Si(100)-p(2×2) (clean, buckled dimers), surface Si atom (bonded to 3 Si, and to C of the adsorbate; 0.5 Å below the adsorbate-free surface's top heavy atom) beside intact adsorbed Cr(CO)6, at a coverage of 0.85/nm²; PBEsol ΔSCF on r²SCAN+rVV10 geometries (remark: its lab check passed, but had no case like this); Si 2p3/2 XPS peak position on a binding-energy scale zeroed at the adsorbate-free surface's vacuum level and calibrated with one measured line 104.38 eV; silicon 2p3/2 core-electron binding energy shift (ΔCEBE) from the same level in the substrate 0.04 eV